NiSeS (P213), (001) surface, 5.7 Å film
functional: HSE06
remark: doubtful: it includes the strain energy of another functional's geometry
surface formation energy: -0.28 J/m²